Simulation summary

LAK predicts that MoN (No. 194) has an average DOS within approximately ±0.4 eV of the Fermi level of 0.376 states/eV per atom.

DFT-PBE predicts that a neutral missing Cu atom (V_{Cu}) in CuNiTi (No. 107) (27-atom cell) has an average DOS within approximately ±0.4 eV of the Fermi level of 0.564 states/eV per atom.